A nanosheet of germanium(II) selenide (cell parameters taken from GeS) was studied in PBE (remark: doubtful: it relaxed to a cell whose proportions differ from the given one's by over 8%), where its valence band maximum below the vacuum level equals 4.12 eV. Within r2SCAN, a nanosheet of iron trichloride (remark: not the ground state) is found to have a valence band maximum below the vacuum level of 7.88 eV. A sheet of Sc2SSe2 was studied in PBEsol, where its valence band maximum below the vacuum level equals 6.28 eV. Within PBE, a nanosheet of GeSSe is found to have a valence band maximum below the vacuum level of 5.78 eV. A nanosheet of plumbous oxide (cell parameters taken from SnO) was studied in PBEsol, where its valence band maximum below the vacuum level equals 4.97 eV. A nanosheet of mercury dibromide was studied in HSE06@PBE, where its valence band maximum below the vacuum level equals 7.81 eV. A nanosheet of BiSb5Se3Te6 (uniaxial ε = +0.75% along the shortest lattice translation) was studied in PBEsol, where its valence band maximum below the vacuum level equals 5.03 eV. Within MS2, a nanosheet of ordered In0.75Ga0.25S (remark: doubtful) is found to have a valence band maximum below the vacuum level of 6.60 eV. Within HSE06@PBE, a nanosheet of thallium monoiodide (both in-plane lattice constants changed by +0.5%) is found to have a valence band maximum below the vacuum level of 5.83 eV. A sheet of Bi2Te3 was studied in HSE06@PBE, where its valence band maximum below the vacuum level equals 5.62 eV. A sheet of GeS2 (+3% uniaxial strain in its plane, at right angles to a shortest lattice vector) was studied in WC, where its valence band maximum below the vacuum level equals 5.58 eV. Within LDA, a nanosheet of TiZrPtS6 is found to have a valence band maximum below the vacuum level of 6.32 eV. A nanosheet of ordered Hf0.5Zr0.5S2 (both in-plane lattice constants changed by +1.5%) was studied in PBE, where its valence band maximum below the vacuum level equals 6.74 eV. Within r2SCAN, a nanosheet of ordered GaSe0.5S0.5 (both in-plane lattice constants changed by +2%) (remark: doubtful) is found to have a valence band maximum below the vacuum level of 6.10 eV. Within vdW-DF-cx, a nanosheet of calcium diiodide is found to have a valence band maximum below the vacuum level of 6.47 eV. Within LAK, a nanosheet of ordered SnS1.5Se0.5 (remark: doubtful) is found to have a valence band maximum below the vacuum level of 6.77 eV. A nanosheet of ScSbTe2Se was studied in PBE (remark: doubtful), where its valence band maximum below the vacuum level equals 5.76 eV. Within HSE06@PBE, a sheet of PbSe (+1.2% biaxial strain in its plane) is found to have a valence band maximum below the vacuum level of 4.75 eV. Within HSE06@PBE, a nanosheet of GaAl2In3Se6 (cell parameters taken from In3Al2GaS6) (remark: doubtful) is found to have a valence band maximum below the vacuum level of 6.01 eV. Within LDA, a nanosheet of Sb2Se2Te (remark: doubtful) is found to have a valence band maximum below the vacuum level of 5.63 eV. Within PW91, a nanosheet of MoWS2Se2 is found to have a valence band maximum below the vacuum level of 5.52 eV. A sheet of AgSbBr4 was studied in r2SCAN, where its valence band maximum below the vacuum level equals 6.33 eV. A nanosheet of tungsten(IV) selenide was studied in PBE, where its valence band maximum below the vacuum level equals 5.18 eV. A nanosheet of Sc2PCl2I (both in-plane lattice constants changed by +3%) was studied in PBEsol, where its valence band maximum below the vacuum level equals 4.89 eV. Within PBE, a nanosheet of HfTiS2Se2 (remark: doubtful) is found to have a valence band maximum below the vacuum level of 6.23 eV. Within MS2, a nanosheet of ordered MoS1.5Se0.5 (both in-plane lattice constants changed by -1.2%) (remark: doubtful) is found to have a valence band maximum below the vacuum level of 6.12 eV. A nanosheet of gallium monotelluride was studied in PBEsol, where its valence band maximum below the vacuum level equals 5.36 eV. Within PBE, a nanosheet of W2HfS3Se3 (both in-plane lattice constants changed by +1.5%) (remark: doubtful) is found to have a valence band maximum below the vacuum level of 5.66 eV. Within PBE, a nanosheet of stannic selenide is found to have a valence band maximum below the vacuum level of 6.06 eV. Within BLYP, a nanosheet of YSb3Te6 (remark: doubtful) is found to have a valence band maximum below the vacuum level of 5.00 eV. A nanosheet of GeBiSbTe4 (in-plane uniaxial ε = +1%, ⊥ shortest lattice translation) was studied in PBEsol (remark: doubtful), where its valence band maximum below the vacuum level equals 5.26 eV. A nanosheet of WSSe (uniaxial ε = +2% along the shortest lattice translation) was studied in WC, where its valence band maximum below the vacuum level equals 5.44 eV.